| compound | space group | system | functional | remark | result |
|---|---|---|---|---|---|
| Ca3InN3(0001) slab | P63/m | thickness t = 5.0 Å | rMS-RPBEl | doubtful: it includes the strain energy of another functional's geometry | γ_surf 0.46 J m⁻² |
| Sn3Si11C2 | P3m1 | - | vdW-DF3-opt1 | doubtful: it includes the strain energy of another functional's geometry | formation enthalpy 0.35 eV per atom |
| Ge6Si5C3 | Cm | - | r2SCAN meta-GGA | - | DOS within ~0.4 eV of EF 0.053 states/eV per atom |
| YScIrNi | F-43m | - | MACE-MPA-0 (machine-learned potential) | - | formation enthalpy -0.67 eV per atom |
| BaSr2Sc2O6(1 0 1) slab | I4/mmm | thickness t = 12.0 Å | rigid-ion Morse (force field) | - | γ_surf 0.71 J m⁻² |
| SnSi10C | Pm | Ga-on-Si substitution (site 10 of 10), 1 of 40 replaced | DFT-LDA | doubtful: it includes the strain energy of another functional's geometry | substitution energy E_sub 0.55 eV |
| Fe5Sn | P-3m1 | neutral antisite Sn on the Fe sublattice (next to 12 Fe and 2 Sn), 36 atoms per supercell | HSEsol | - | DOS within ~0.4 eV of EF 0.310 states/eV per atom; spin polarisation near the Fermi level -18.01 %; net μ_spin per cell 79.84 μB; largest local magnetic moment (spin contribution) 3.022 μB |
| ZrTiSi | - | (001) film, about 7 Å thick (on the ordered crystal's own axes) | WC | - | DOS within ~0.2 eV of EF 1.164 states/eV per atom |
| MgCu5 | R32 | (10-10) surface, 7.8 Å film | r2SCAN meta-GGA | - | γ_surf 1.52 J m⁻² |
| Pd5CuSn2 | Pbam | neutral antisite Sn on the Pd sublattice (site 2 of 3), 32 atoms per supercell | DFT-LDA | - | DOS within ~0.4 eV of EF 0.421 states/eV per atom |
| Sc3Zn9Al2 | C2/m | neutral Al-site vacancy, 28-site supercell, all Δμ = 0 relative to the elemental phases | HSE06 hybrid DFT | doubtful: it includes the strain energy of another functional's geometry | ΔEf 1.41 eV |
| ordered K0.5Li0.5NbO3 | R3 | - | SevenNet-0+D3(BJ) (machine-learned potential) | doubtful: the cell and its end members may not have kept one structure | ΔH_mix relative to LiNbO3 (R3c) and KNbO3 (R3c) 58.89 meV atom⁻¹ |
| GaAl2N3 | - | (010) slab, parent-cubic {110} orientation, thickness of about 14 Å, with replacement of the outermost aluminum by indium | HSEsol | - | computed Eg^dir 2.536 eV |
| ordered Cd0.125Zn0.875Se0.125Te0.875 | Pm | neutral Te-site vacancy (site 3 of 7), 32 atoms per supercell | r2SCANh | - | computed largest gap near EF 1.946 eV; computed energy gap between occupied and unoccupied states 1.946 eV |
| ordered Cd0.5Hg0.5S | I-42d | neutral Cu interstitial, 32-site supercell, all Δμ = 0 relative to the elemental phases | r2SCAN+D3(BJ)+SOC | doubtful: it includes the strain energy of another functional's geometry | ΔEf 1.34 eV |
| Ta4Ga2C | - | (100) film, about 7 Å thick (on the ordered crystal's own axes) | DFT (PBEsol) | - | vacuum work function 4.46 eV |